Simulation summary

With r2SCAN+SOC, we obtain for the (10-10) surface of La2Ir in P-3m1 (7.3 Å slab) a surface energy of 0.91 J/m².

Calculations on the (100) surface of NbNi2Al5 in I4/mmm (7.9 Å film) with MACE-MPA-0 (machine-learned potential) yield a surface energy of 1.72 J/m².

Calculations on the (0 0 1) surface of Sr2Ag in Pnma (11.1 Å slab) with rev-vdW-DF2 (remark: doubtful: it includes the strain energy of another functional's geometry) yield a surface energy of 0.51 J/m².

Calculations on the (110) surface of Rb2TeO2F4 in C2/m (5.2 Å film) with r²SCAN yield a surface energy of 0.22 J/m².

Calculations on the (11-20) surface of WCuAl in P3112 (8.8 Å slab) with r²SCAN yield a surface energy of 2.14 J/m².

Calculations on the (1 0 0) surface of Pt2NiCu3 in C2/m (15.6 Å slab) with HSE12s (remark: doubtful: it includes the strain energy of another functional's geometry) yield a surface energy of 1.75 J/m².

With HSE06, we obtain for the (0001) surface of Y2Pt6Si in R-3m (5.8 Å slab) (remark: doubtful: it includes the strain energy of another functional's geometry) a surface energy of 1.01 J/m².

With r²SCAN, we obtain for the (001) surface of FeSeS in P213 (5.5 Å film) a surface energy of 1.01 J/m².